Q: What does PET-OMat-S (machine-learned potential) give for Ga₃Ni₉C (space group No. 123)?
A: The formation energy is -0.23 eV per atom.

Task: estimate the LDA result for Cu₃NbTi (space group No. 107) (remark: doubtful: it includes the strain energy of another functional's geometry).
Answer: formation energy 0.04 eV per atom

Q: What does LDA give for Si₃C₅ (space group No. 8)?
A: The formation energy is 0.71 eV per atom.

Q: What does LDA give for ScBN₂ (space group No. 189) (remark: doubtful: it includes the strain energy of another functional's geometry)?
A: The formation energy is -1.10 eV per atom.

Task: estimate the r²SCAN result for a two-dimensional crystal of In₃TeSeS.
Answer: formation energy -0.60 eV per atom

Task: estimate the LDA result for MoAg (space group Cmmm).
Answer: formation energy 0.44 eV per atom

Task: estimate the GGA-PBE result for CrTa₂Si₆ (space group No. 21).
Answer: formation energy -0.38 eV per atom

Q: What does GGA-PBEsol give for SnZrSr₂O₆ (space group No. 225)?
A: The formation energy is -2.86 eV per atom.

Task: estimate the GGA-PBEsol result for Mo2Ir2NiSi4 (space group P3m1).
Answer: formation energy -0.23 eV per atom

Task: estimate the GGA-PBEsol result for GaAl₂As₃ (space group No. 44).
Answer: formation energy -0.39 eV per atom

Q: What does MACE-MPA-0 (machine-learned potential) give for Al₂Ta₃Ti₃C₄ (space group No. 164)?
A: The formation energy is -0.72 eV per atom.

Task: estimate the SevenNet-l3i5+D3(BJ) (machine-learned potential) result for BiSb₃Se₆ (space group No. 160).
Answer: formation energy -0.31 eV per atom

Q: What does MACE-MPA-0 (machine-learned potential) give for RuZrSrBaO₆ (space group No. 47)?
A: The formation energy is -2.63 eV per atom.

Q: What does PBE+D3(BJ) give for Al₂GaP₂As (space group No. 8) (remark: doubtful: it includes the strain energy of another functional's geometry)?
A: The formation energy is -0.47 eV per atom.

Q: What does revTPSS give for PdRu (space group No. 123) (remark: doubtful: it includes the strain energy of another functional's geometry)?
A: The formation energy is 0.27 eV per atom.

Task: estimate the PET-OMat-S (machine-learned potential) result for Li₅MgP (space group No. 123).
Answer: formation energy -0.31 eV per atom

Task: estimate the rSCAN result for TiMo3C4 (space group P3m1) (remark: doubtful: it includes the strain energy of another functional's geometry).
Answer: formation energy -0.04 eV per atom

Q: What does LDA give for Hg₈Te₃Se₂S₃ (space group No. 99) (remark: doubtful: it includes the strain energy of another functional's geometry)?
A: The formation energy is 0.25 eV per atom.

Q: What does PBE+D3(BJ) give for Ga₈Te₃Se₃S₂ (space group No. 6)?
A: The formation energy is -0.47 eV per atom.

Q: What does LDA give for SiGe (space group Imm2)?
A: The formation energy is 0.01 eV per atom.

Task: estimate the LDA result for ZnMgGe₂O₆ (space group No. 146).
Answer: formation energy -2.21 eV per atom

Task: estimate the PET-OMat-S (machine-learned potential) result for Ge₂As₂STe₄ (space group No. 8).
Answer: formation energy -0.02 eV per atom

Q: What does GGA-PBEsol give for Hf₄Bi₂LiNaO₁₂ (space group No. 6)?
A: The formation energy is -2.79 eV per atom.

Q: What does r²SCAN give for MnCo3PbSn3 (space group R3) (remark: doubtful: it includes the strain energy of another functional's geometry)?
A: The formation energy is 0.32 eV per atom.